Q: What does DD-RSH-CAM give for palladium substituting for silicon in α-quartz SiO2 in P3221 (remark: less sure for a partly filled d or f shell; a charge may not be stable; the host's gap may be too wide)?
A: The E(2-/3-) - E_VBM is 10.10 eV, the E_CBM - E(2-/3-) is 0.82 eV, the E(3-/4-) - E_VBM is 10.13 eV and the E_CBM - E(3-/4-) is 0.80 eV.

Task: estimate the r2SCAN with HSE06 band edges result for manganese substituting for zirconium in ZrO2 in P42/nmc (remark: less sure for a partly filled d or f shell; the host's gap may be too narrow; this method missed its lab check).
Answer: E(1+/0) - E_VBM 1.29 eV, donor ionization energy (1+/0) 4.42 eV, acceptor ionization energy (0/1-) 2.57 eV, E_CBM - E(0/1-) 3.14 eV, E(1-/2-) - E_VBM 2.96 eV and E_CBM - E(1-/2-) 2.75 eV

Task: estimate the G₀W₀@r2SCAN + r2SCAN+rVV10 relaxation energies result for C on S's site in 2H-WS2 in P63/mmc (remark: not converged with the cell's size; not checked against measurements).
Answer: acceptor ionization energy (0/1-) 0.69 eV

Task: estimate the HISS result for an oxygen-site vacancy in hafnon (HfSiO4) (spin magnetic moments of 0 and 1 μB in charge states +2 and +1, respectively) (remark: one charge is never the lowest (negative U); this method missed its lab check).
Answer: E(2+/1+) - E_VBM 4.34 eV and E_CBM - E(2+/1+) 3.87 eV

Q: What does r2SCAN+rVV10 + SOC give for N on S's site in free-standing monolayer MoS2 (2H) under 2% biaxial tension (remark: such values missed their lab check)?
A: The E(1+/0) - E_VBM is -0.14 eV, the donor ionization energy (1+/0) is 1.43 eV, the absolute (+1/0) transition level (vacuum level = 0) is -6.15 eV, the acceptor ionization energy (0/1-) is 0.78 eV, the E_CBM - E(0/1-) is 0.51 eV and the absolute (0/-1) transition level (vacuum level = 0) is -5.23 eV.

Task: estimate the HSE result for a gallium interstitial in InGaZnO4 in P2/m (cation-ordered cell, M = 1 μB at charge +2, M = 0 μB at charge +1, metastable structure in charge state +2) (remark: one charge is never the lowest (negative U); the same atoms are lower as another defect).
Answer: E(2+/1+) - E_VBM 2.53 eV and E_CBM - E(2+/1+) 0.49 eV

Q: What does r2SCAN+rVV10 with HSE06 band edges give for boron substituting for phosphorus in InP?
A: The E(1-/2-) - E_VBM is 0.67 eV and the E_CBM - E(1-/2-) is 0.74 eV.

Task: estimate the G₀W₀@r2SCAN + r2SCAN relaxation energies result for interstitial silicon in alpha-BeO (remark: a lower state may be missing; an unsure finite-size correction; the host's gap may be too narrow; not converged with the cell's size; not checked against measurements).
Answer: E(4+/2+) - E_VBM 4.61 eV and E(2+/0) - E_VBM 7.06 eV